Computed values

cubic perovskite strontium ferrate(IV), biaxially strained by -3% in the (110) plane by DFT-PBEsol → volume per atom 10.4 Å^3/atom
K3RbCu2Sb2 in Pm by DFT (r2SCAN) → E_f -0.40 eV per atom
BaYCuSe3 in Cmcm, No. 63 by DFT (r2SCAN) → softest optical mode frequency at q = 0 (negative if unstable) 49.84 cm⁻¹, Tr(κ_L)/3 at 300 K 1.891 W/m·K, mean κ_lat of the monoisotopic crystal at T = 300 K 1.906 W/m·K
Ba2Ca2P2O in I4/mmm, No. 139 by AM05 → volume per atom 25.1 Å^3/atom
VSTe in P3m1 by HSE06+D3(BJ) (remark: doubtful) → volume per atom 21.1 Å^3/atom
Cd3Zn2STe4 in Cm by hybrid DFT (HSE06) → theoretical band gap E_g 1.60 eV
Ga2AsSb in P3m1, No. 156, pressurized to 6 GPa by DFT (r2SCAN) → change in cell volume -7.984 %
In4Se2S in R-3m, No. 166, pressurized to 1.5 GPa by HSE06+D3(BJ) → volume per atom 23.3 Å^3/atom
SrPdH6 in R-3m, No. 166 by hybrid DFT (HSE06) → volume per atom 10.4 Å^3/atom
Fe3Co4Ga in P4/mmm, No. 123 by WC → magnetic moment 1.77 μB/atom
TiP in Fm-3m, on the lattice of AlP by DFT (LDA) → average DOS within approximately ±0.2 eV of the Fermi level 0.709 states/eV per atom, mean Fermi speed 4.797 10⁵ m/s
YO in P63/mmc by hybrid DFT (HSE06) → volume per atom 13.9 Å^3/atom
Hf2Ta3MoC6 in P-3m1 by HISS+SOC → average DOS within approximately ±0.4 eV of the Fermi level 0.250 states/eV per atom
AlIn3P2AsSb in P1, No. 1 by DFT (r2SCAN) → softest optical mode frequency at q = 0 (negative if unstable) 60.78 cm⁻¹
Sr6Cu2AuBi3 in Immm by r2SCAN+SOC → theoretical band gap E_g 0.27 eV
Ca2Mg3InZn4 in C222, No. 21 by PET-OMAD-S (machine-learned potential) → volume per atom 21.7 Å^3/atom